Simulation summary

## Sn-substituted wurtzite ZnO (cation-site fraction 4.17%) with compensating cation vacancies (cation-site fraction 4.17%), fully relaxed, single Zn$_{44}$Sn$_2$O$_{48}$ SQS
DFT-PBEsol results
remark: not checked against measurements; the gap is narrow, which makes responses unsure
longitudinal acoustic velocity along c (open circuit): 5.75 km/s

## wurtzite AlN with Hf on 4.17% of the cation sites and C on 4.17% of the anion sites, stress-free, one quasi-random Al46Hf2C2N46 cell
r²SCAN+rVV10 results
longitudinal acoustic velocity along c (open circuit): 10.29 km/s

## wurtzite AlN with Sc on 37.5% of the cation sites, stress-free, one quasi-random Al30Sc18N48 cell
DFT (LDA) results
longitudinal acoustic velocity along c (open circuit): 8.25 km/s

## wurtzite GaN with Y on 33.3% of the cation sites, (0001) film at +1% biaxial strain, one quasi-random Ga32Y16N48 cell
DFT-PBEsol results
remark: not checked against measurements
longitudinal acoustic velocity along c (open circuit): 6.31 km/s

## B4-type AlN with 16.7% of its cation sites occupied by Y, columnar dopant ordering along the c axis, unstrained Al$_{40}$Y$_8$N$_{48}$ supercell
DFT (LDA) results
longitudinal acoustic velocity along c (open circuit): 9.49 km/s

## wurtzite ZnO with 8.33% Mg on the cation sublattice, fully relaxed, single Zn$_{44}$Mg$_4$O$_{48}$ SQS
DFT-HSE06 results
remark: not checked against measurements
longitudinal acoustic velocity along c (open circuit): 6.55 km/s

## wurtzite GaN with 4.17% Er on the cation sublattice, fully relaxed, single Ga$_{46}$Er$_2$N$_{48}$ SQS
DFT (LDA) results
remark: not checked against measurements
longitudinal acoustic velocity along c (open circuit): 7.69 km/s

## wurtzite-type AlN with beryllium substituted on 4.17% and tin on 4.17% of the cation sites, fully relaxed, single Al$_{44}$Be$_2$Sn$_2$N$_{48}$ SQS
DFT-PBEsol results
longitudinal acoustic velocity along c (open circuit): 10.37 km/s